TaTi2S5Se [P3m1, no. 156] by BEEF-vdW (remark: doubtful: it relaxed to a cell whose proportions differ from the given one's by over 8%) => calculated energy gap 0.00 eV